First-principles data

Ga2MgGeN4 (#82) was studied in PBE+D3(BJ), where its calculated smallest valence-to-conduction band gap at the same k-point equals 2.035 eV.